Computed values

IrPt₃Sn₄ (P3̄m1, no. 164) / r2SCAN meta-GGA / net spin moment: 0.0 Bohr magnetons per atom